First-principles data

RhSeF (P3m1), 600 K by r2SCAN+rVV10 -> lattice thermal conductivity within one 100 nm grain (a) 9.4 W/(m K), lattice thermal conductivity within one 100 nm grain (b) 9.4 W/(m K), lattice thermal conductivity within one 100 nm grain (c) 0.90 W/(m K)
Hg4SeS3 (Pmn21) by r2SCAN+rVV10 -> mean phonon frequency (Hg) 55 cm-1, mean phonon frequency (Se) 146 cm-1, mean phonon frequency (S) 237 cm-1
RbBaPS4 (Pnma) by r2SCAN+rVV10 -> rms displacement along one axis at 298 K (Rb) 0.193 Å, rms displacement along one axis at 298 K (Ba) 0.120 Å, rms displacement along one axis at 298 K (P) 0.115 Å, rms displacement along one axis at 298 K (S) 0.141 Å
GaPSe2S2 (P1) by r2SCAN+rVV10 and r2SCAN (remark: signs depend on the cell's orientation) -> piezoelectric strain coefficient (d11) -2.6 pC/N, piezoelectric strain coefficient (d12) -2.1 pC/N, piezoelectric strain coefficient (d13) 2.5 pC/N, piezoelectric strain coefficient (d14) -1.4 pC/N, piezoelectric strain coefficient (d15) 1.2 pC/N, piezoelectric strain coefficient (d16) -1.0 pC/N
MgNiO3 (R-3) by r2SCAN+U -> vibrational free energy (50 K) 82 meV/atom, vibrational free energy (100 K) 81 meV/atom, vibrational free energy (200 K) 77 meV/atom, vibrational free energy (298 K) 67 meV/atom, vibrational free energy (600 K) 2 meV/atom, vibrational free energy (1000 K) -137 meV/atom
Ba2YGeS5 (Cmc21) by r2SCAN+SOC (remark: The undoped crystal's own electrons and holes change the coefficient by 10 μV/K or more up to 10²¹ per cm³ at 300 K, up to 10²¹ at 600 K and up to 10²¹ at 900 K, and the second set's often at heavier doping and lower temperature too. Those values, of which some even have their sign reversed, hang on the overlap, and on giving electrons and holes the same relaxation time. r2SCAN can close a real gap. HSE06 gives these bands no gap) -> undoped Seebeck coefficient (c, 300 K) 13 μV/K, undoped Seebeck coefficient (c, 600 K) 24 μV/K, undoped Seebeck coefficient (c, 900 K) 32 μV/K
Cu2MgSiTe3S (Cm), electrons by HSE06+SOC -> Seebeck coefficient at 900 K (doping 1e+18 per cm³) -588 μV/K, Seebeck coefficient at 900 K (doping 1e+19 per cm³) -393 μV/K, Seebeck coefficient at 900 K (doping 1e+20 per cm³) -216 μV/K, Seebeck coefficient at 900 K (doping 1e+21 per cm³) -107 μV/K
Cs3PtH5 (P4/mbm) by DFT (r2SCAN) -> highest polar longitudinal frequency 1712 cm-1
melilite-type Y2Be2GeO7 by DFT (r2SCAN) -> rms displacement at 298 K (O, c) 0.070 Å, rms displacement at 298 K (O, perpendicular to c) 0.077 Å
HgGeTe (P3m1) by r2SCAN+rVV10 -> nearest neighbours (Ge–Te) 2.82 Å, nearest neighbours (Hg–Ge) 2.95 Å
TeSe4 (Cc) by r2SCAN and r2SCAN+rVV10 -> highest polar longitudinal frequency 281 cm-1
KAg2PS4 (I-42m) by DFT (r2SCAN) -> rms displacement along one axis at 0 K (K) 0.066 Å, rms displacement along one axis at 0 K (Ag) 0.058 Å, rms displacement along one axis at 0 K (P) 0.048 Å, rms displacement along one axis at 0 K (S) 0.058 Å